{"formula": "trigonal GaBSb2", "sg": "#156", "xc": "PET-OMAD-S (machine-learned potential)", "formation energy per atom [eV per atom]": 0.27}
{"formula": "monoclinic ordered WS1.5Se0.5", "sg": "#10", "xc": "PBE+D3(BJ)", "formation energy per atom [eV per atom]": -0.86}